Calculated properties

Q: What does DFT (r2SCAN) give for F-43m InSb containing 4.5×10²⁰ cm⁻³ of Ca_In defects (3.12% of In sites) (periodic dopants (q = 0), undoped r2SCAN+rVV10 cell) (remark: not checked against measurements)?
A: The ⟨Δa/a⟩ expected on full cell relaxation is 0.246 %, the dopant lattice expansion coefficient β = (Δa/a)/N is 5.45 Å3 and the calculated strain-only band gap change ΔEg on doping is -0.045 eV.

Q: What does DFT (r2SCAN) give for hexagonal Ru in P6₃/mmc (pure shear stress on the (11-22) plane in the [-1-123] direction) (remark: past the first instability in r2SCAN)?
A: The true shear stress at a shear strain of 10.5% is 21.3 GPa, the true shear stress at a shear strain of 12.2% is 23.3 GPa, the true shear stress at a shear strain of 14% is 24.6 GPa, the true shear stress at a shear strain of 15.1% is 24.8 GPa, the true shear stress at a shear strain of 16.3% is 24.7 GPa and the true shear stress at a shear strain of 17.5% is 23.8 GPa.

Q: What does ωB97M-V/C-PCM//B3LYP-D4 give for the aqueous cleavage of the Si-O bond of Si(CH3)3-OH (a cluster model of a low-k organosilicate) by OH⁻ (plus 3 explicit H2O, etchant conc. 1 M, proceeding associatively) (remark: this method missed its lab check)?
A: The ΔGRC relative to isolated reactants (T = 25 °C) is 6.2 kJ/mol, the Gibbs free energy of the first transition state (Si-O bond formation) relative to the separated reactants at 25 °C is 71.7 kJ/mol, the Gibbs free energy change for forming the intermediate adduct from the separated reactants at 25 °C is 63.9 kJ/mol, the Gibbs energy at 25 °C of the second transition state, where the silicon–oxygen bond breaks, referenced to infinitely separated reactants is 74.8 kJ/mol and the ΔGPC relative to isolated reactants (T = 25 °C) is 6.3 kJ/mol.

Task: estimate the DD-PBE0 on HSE06 geometries result for W on Si's site in diamond cubic Si in Fd-3m (charge -1, spin 1/2, about D2d symmetry, nucleus: Si with 4 Si at 2.35 to 2.36 Å, 3.87 Å from the atom with the most spin, mean of 4 alike) (remark: the isotropic part lacks core polarization).
Answer: isotropic hyperfine constant a(²⁹Si) -44.6 MHz and ²⁹Si dipolar hyperfine coupling T (A∥ = a_iso + 2T) -2.29 MHz

Q: What does DFT (r2SCAN) give for N at the Te position in sphalerite ZnTe (q = -1)?
A: The off-center displacement of N is 0.01 Å.

Task: estimate the r²SCAN on r²SCAN+rVV10 geometries result for a W atom (in F5W; bonded to 5 F, and to Pt of the surface) of the adsorbed product of the step WF6 → WF5* + F* on adsorbate-free Pt (111) facet (coverage = 0.94/nm2) (remark: the program warned about the relaxation's electronic state; the product may have lower forms).
Answer: Q_Bader of W (ground state) 3.10 e, QTAIM charge of W in the presence of the core hole, including the hole's charge 2.71 e and Bader electrons gained by the adsorbate upon core-hole creation (overestimates the charge transfer) 1.14

Q: What does ωB97M-V//r²SCAN+rVV10 give for HNMe2 adsorbed on hydroxylated monoclinic ZrO2(-111), with 2.3 terminal OH, 2.3 bridging OH and 2.3 H2O per nm² (0.75 intact molecules per nm²) (remark: not checked against measurements)?
A: The adsorption energy E_ads (negative = exothermic) is -1.30 eV.

Q: What does hybrid DFT (HSE06) give for the complex formed by an Al vacancy and Zn at the Al position in wurtzite AlN in P6₃mc (lowest-energy configuration for each charge state) (remark: the spin is unsure; the pair may not be bound; its two charges lie on unlike sites or axes; not checked against measurements)?
A: The CTL (-1/-2) referenced to the valence band edge, cell volume changed hydrostatically by -1.5% is 2.307 eV, the CTL (-1/-2) referenced to the valence band edge, cell volume changed hydrostatically by +1.5% is 2.278 eV, the thermodynamic transition level ε(-1/-2) relative to the valence band maximum under -2% biaxial strain in the (001) plane is 2.590 eV, the thermodynamic transition level ε(-1/-2) relative to the valence band maximum under +2% biaxial strain in the (001) plane is 1.991 eV, the (-1/-2) charge transition level above the VBM at -1% strain under uniaxial stress along [100], most favorable defect orientation is 2.340 eV and the (-1/-2) charge transition level above the VBM at +1% strain under uniaxial stress along [100], most favorable defect orientation is 2.221 eV.

Task: estimate the TASK result for V_O with H and F added, near the amorphous Al₂O₃/amorphous InGaZnO₄ interface (within non-crystalline Al₂O₃, 5.1 Å from interface no. 1) (remark: one site in one model; one charge is only metastable; the same calculation in HSE06 missed its lab check).
Answer: Fermi level above the amorphous InGaZnO₄ VBM at which charge states +2 and +1 have equal formation energy 4.77 eV and Fermi level above the amorphous InGaZnO₄ VBM at which charge states +2 and 0 have equal formation energy 2.58 eV

Q: What does r²SCAN on HSE06 geometries give for Zn on Ga's site next to Zn on Ga's site in wurtzite GaN in P63mc (charge -1, spin 1/2, about Cs symmetry, nucleus: Zn with 4 N at 1.99 to 2.06 Å, part of the defect, 2.06 Å from the atom with the most spin, mean of 2 alike)?
A: The ⁶⁷Zn electric quadrupole coupling e²qQ/h is 21.2 MHz and the integrated spin magnetization in the atom's Voronoi volume is 0.040 electrons.

Task: estimate the DFT (r2SCAN) result for F-43m InP containing 6.1×10²⁰ cm⁻³ of Mn_In defects (3.12% of In sites) (dopants neutral and periodically arranged, cell fixed at undoped r2SCAN+rVV10, Wyckoff site symmetry -43m, no SOC) (remark: the same calculation in HSE06 missed its lab check).
Answer: calculated change in Eg with doping (host-like valence edge to host-like conduction edge) -0.014 eV

Task: estimate the DFT (LDA) result for BaTiO₃ (perovskite, 8 f.u. cell, 3 La in place of Ba, 3 Al in place of Ti) (a single stress-free quasirandom cell with Cm symmetry, pseudocubic lattice constants a ≤ b ≤ c) (remark: not checked against measurements).
Answer: unit-cell dimension a 3.864 Å, cell parameter along the b axis 3.878 Å, c 3.878 Å, volume per formula unit 58.11 Å3 and ⟨B–X–B⟩ angle (B = octahedral cation, X = bridging anion) 175.7 degrees